According to r2SCAN meta-GGA, Ba3 Pd8 Pt1 (#166) has a mass per unit volume of 9.914 g/cc, an average nearest-neighbor distance ⟨d_NN⟩ of 2.846 Å, an a of 5.598 Å, a unit-cell edge length c of 27.01 Å and an average first-shell bond length around the Ba site of 3.411 Å.
According to r2SCAN meta-GGA, Au1 Co5 (#65) has a mass per unit volume of 11.35 g/cc, an average nearest-neighbor distance ⟨d_NN⟩ of 2.484 Å, an a of 3.694 Å, a lattice parameter b of 10.52 Å, a unit-cell edge length c of 3.703 Å and an avg. NN distance at the Co site (12 neighbors) of 2.563 Å.
At the r2SCAN meta-GGA level, Cd1 Pt5 Si1 (#123) shows a mass per unit volume of 16.69 g/cc, an average nearest-neighbor distance ⟨d_NN⟩ of 2.543 Å, an a of 3.943 Å, a unit-cell edge length c of 7.140 Å and an avg. NN distance at the Cd site (12 neighbors) of 2.862 Å.
At the r2SCAN meta-GGA level, Ru2CuAl (P2/m) shows a mass per unit volume of 9.158 g/cc, an average nearest-neighbor distance ⟨d_NN⟩ of 2.594 Å, an a of 4.393 Å, a lattice parameter b of 2.761 Å, a unit-cell edge length c of 4.590 Å and an angle β between the conventional lattice vectors a and c of 107.6 °.
At the DFT (PBEsol) level, Co5Al4Ge (P4/mmm) (spins alternating (100) planes) shows a mass per unit volume of 6.956 g/cc and an average nearest-neighbor distance ⟨d_NN⟩ of 2.436 Å.
According to r2SCAN meta-GGA, Hf6SnBi2 (P-62c) has a mass per unit volume of 13.02 g/cc, an average nearest-neighbor distance ⟨d_NN⟩ of 2.927 Å, an a of 7.705 Å and a unit-cell edge length c of 7.978 Å.
According to DFT (PBEsol), Ga2 In2 Sb1 Te3 (#44) has a mass per unit volume of 6.860 g/cc, an average nearest-neighbor distance ⟨d_NN⟩ of 2.912 Å, an a of 5.958 Å, a lattice parameter b of 5.981 Å, a unit-cell edge length c of 11.87 Å and an avg. NN distance at the Ga site (6 neighbors) of 2.956 Å.
At the r2SCAN meta-GGA level, C2 Ge1 Sn1 Ti2 (#119) shows a mass per unit volume of 5.021 g/cc, an average nearest-neighbor distance ⟨d_NN⟩ of 2.152 Å, an a of 3.367 Å, a unit-cell edge length c of 18.14 Å and an avg. NN distance at the Ti site (2 neighbors) of 2.021 Å.